compound	space group	system	functional	remark	result
gas-phase dissociation Mo(NtBu)2F2 → Mo(NtBu)F2 + NtBu	-	-	r²SCAN-D4//ωB97X-D3(BJ)	not checked against measurements	dissociation energy at 0 K 4.62 eV
amorphous In-Ga-Zn oxide (In:Ga:Zn = 1:3:6)	-	Ga atom (bonded to 4 O at 1.79 to 1.88 Å), defect-free, quenched sample 2	HSE06 on r²SCAN geometries	such values missed their lab check; a learned potential made the glass; the sign means little, as η is near 1	nuclear quadrupole coupling constant C_Q of ⁷¹Ga -14.0 MHz
a 3-atom Ir cluster on β-Si3N4(10-10) with 4.5 NH2 and 4.5 NH per nm²	-	lowest form found, unreacted with the surface	DFT (PBEsol)	the same calculation in r2SCAN+rVV10 missed its lab check; may include a change of the surface itself; rests on an intact structure that is metastable against reacting with the surface	energy per atom relative to the bulk metal 3.50 eV; average binding energy per atom of the supported cluster, free-atom reference (positive = bound) 4.88 eV
gas-phase ion-pair formation e⁻ + SiMe3Et → SiMe3⁺ + C2H5⁻ + e⁻	-	-	ωB97M-V//ωB97X-D3(BJ)	not checked against measurements	thermodynamic threshold (T = 0 K) 10.12 eV
Nb7Ru6B8	P6/m	relaxed using the r2SCAN functional	HSE06 + Boltzmann transport with a constant relaxation time	the same calculation in r2SCAN missed its lab check on Hall coefficients for a constant mean free path; a component's sign depends on the scattering that is assumed; so anisotropic that a polycrystal's value can lie far from the mean	initial slope dρ_H/dB of the ordinary Hall resistivity for B ∥ a at 295 K (negative if electron-like) -1.25 ×10⁻¹⁰ m³/C; ordinary part of the weak-field Hall coefficient at 295 K for H//c (R_H < 0 if electron-like) -40.0 ×10⁻¹⁰ m³/C; direction-averaged initial slope dρ_H/dB of the ordinary Hall resistivity at 295 K (negative if electron-like) -14.2 ×10⁻¹⁰ m³/C
interstitial H in amorphous In-Zn oxide (In:Zn = 1:1)	-	162-atom sample no. 2	HSE06 + transition-state theory with r²SCAN prefactors	a learned potential made the glass; the activation energy is too high, to judge by measurements	activation energy of the defect's diffusivity at charge +1, 100 to 400 °C 1.10 eV; log10 D_0 (cm²/s), q = +1, 100–400 °C -2.2
isolated Ne atom on unsupported monolayer MoS2 (1H phase) with one upper-surface S vacancy	-	-	transition-state theory on rev-vdW-DF2 on r²SCAN+rVV10 geometries	not checked against measurements; rough, by a factor of ten or more; no tunnelling	log10 of the number of permeation-barrier crossings per pore per second from feed gas at 1 bar and 25 °C -132.3; log10 of the number of permeation-barrier crossings per pore per second from feed gas at 1 bar and 400 °C -55.3
gaseous CrS⁻	-	sextet, anion of: chromium monosulfide	B2GP-PLYP-D3(BJ)//ωB97X-D3(BJ)	the quartet is spin-contaminated, so the true gap may differ much	ΔE_elec (quartet − sextet) 0.52 eV
RhH(PF3)3 on Rh(111)	-	-	rev-vdW-DF2	this method missed its lab check	formation energy taking Rh(s), HF(g), PH3(g) and H2(g) as the reference states -7.95 eV
Mo-site vacancy in a-Mo2C	-	arithmetic mean over sites	RPBE on r²SCAN geometries	not checked against measurements; a learned potential made the glass; sites were chosen for an easy hop of the host's atom	vacancy-mediated migration barrier of an adjacent Mo atom into the empty site 0.83 eV
Ti5Si3	P63/mcm	O in an interstitial position (O(i)), in 1 bar H2O + 1 bar H2, provided no compound precipitates	RPBE on rescaled r²SCAN geometries	not checked against measurements; beyond the dilute limit, so only a formal value	log10 of the equilibrium concentration of dissolved O in atoms per host atom at 100 °C 33.0; log10 of the equilibrium concentration of dissolved O in atoms per host atom at 400 °C 17.1; log10 of the equilibrium concentration of dissolved O in atoms per host atom at 800 °C 9.8
wet-etch step in which aqueous H3O⁺ hydrolyzes the Si-C bond of a Si(OH)3-CH2SiH3 cluster representing SiC or SiCO	-	no further explicit waters, etchant at 1 mol/L, direct path with no adduct	LC-ωPBE-D3(BJ)/SMD//B3LYP-D4	this method missed its lab check; with so few waters the separated reactants lie too high, so the etchant seems too reactive	activation free energy at 25 °C (largest rise from the reactants or any earlier minimum) 122.2 kJ mol⁻¹; decadic logarithm of the Eyring–Polanyi rate per bond in s⁻¹ at 25 °C with etchant at 1 mol dm⁻³ -8.6
fully H-covered 4H-SiC(0001) with one adatom on each top Si site	-	reaction Si-H* + Ru(EtCp)2 → Si-Ru(EtCp)* + EtCpH (Ru(EtCp)2 = bis(ethylcyclopentadienyl)ruthenium), supercell area of 0.98 nm²	HSE06-D3(BJ)//r²SCAN+rVV10 with a ωB97M-V cluster correction	not checked against measurements; on the hexagonally stacked one of this polytype's two terraces	energy of the separated products relative to the separated reactants 1.52 eV
[Ru(C2H3N3)(OH)(H2O)4]2+ cation in aqueous media	-	octahedral, doublet, ligand bound by 1 ring N, protonated at ring N; ligand, in any protonation state: 1,2,4-triazole	ωB97M-V/SMD//B3LYP-D4 with no outer waters	-	Ru–ligand Wiberg bond order (ring N donor) 0.47; Wiberg index W_Ru–OH 0.80; lowest Ru–OH2 Wiberg bond index 0.26; largest Ru–water Wiberg bond order 0.37
a free-standing (001) film of 6 cation layers cut from polar orthorhombic (Pca21) ZrO2	-	polar axis c, at -1.5% biaxial strain, with 1 × (OH⁻ added on the positive face and H⁺ added on the negative face) per 26 Å² cell	LDA on r²SCAN+rVV10 geometries	not checked against measurements; sensitive to the arrangement of H	vacuum level difference between the polar faces (positive minus negative) -0.43 eV
Cu	Fm-3m	free-standing 0.89 nm thick (100) film, 5-atomic-layer film with current flowing along [001] at 300 K	PBEsol on rescaled r²SCAN geometries	not checked against measurements	ballistic electrical conductance per unit transverse length 12.1 G₀/nm; G_ballistic/A 1.05 ×10¹⁵ S/m²; specific ballistic conductance (G/A) divided by its bulk value 0.942; relative conductivity σ/σ_bulk (constant-τ approximation, same τ for both) 0.891